Calculated properties

HSE06 hybrid DFT run on BaGa₃Al, film with its surfaces parallel to the (100) planes, ca. 11 Å thick, outermost aluminum exchanged for indium finished: work function = 3.58 eV
r²SCAN+SOC run on La₂RhAu₃Zn₄ in P4̄m2, neutral point defect La_Au (4-fold site), 30-site supercell finished: density of states within about 0.4 eV of the Fermi level = 0.577 states/eV per atom
HSE03 run on α-WP₂, point defect Cl_P (6-fold site), on 1 of 24 sublattice sites finished: density of states within about 0.4 eV of the Fermi level = 0.268 states/eV per atom
PET-OMat-S (machine-learned potential) run on IrPt4Ni5 in P4/mmm finished: elastic constant C44 = 117.3 GPa, Poisson's ratio (Hill average) = 0.319, longitudinal speed of sound in a polycrystal = 4.629 km/s, transverse speed of sound in a polycrystal = 2.389 km/s, elastic Debye temperature = 337.2 K
DFT-LDA run on Sb4Te3 in R-3m, Ta substituting for Sb (6-fold site), 1 in 16 (remark: doubtful: the moment doesn't fit the electron count, so bands are partly filled on this k-mesh) finished: calculated gap between filled and empty levels = 0.000 eV
SevenNet-0 (machine-learned potential) run on Fe₅Pt₂Pd₂Ni in P4mm finished: bulk modulus = 157 GPa
HSE06 hybrid DFT run on LuLi₅ in C2/m finished: density of states within about 0.4 eV of the Fermi level = 0.525 states/eV per atom
r2SCAN meta-GGA run on Ca₃RhFeO₆ in R3̄c finished: largest spin moment on one atom = 3.955 μB